Computed values

| Crystal | System | Functional | Length of the shortest adsorbate-to-surface N-Rh bond [Å] |
|---|---|---|---|
| HNEt2 adsorbed on bare Rh(111) | molecular adsorption, coverage 1.01 nm⁻² | rev-vdW-DF2 | 2.18 |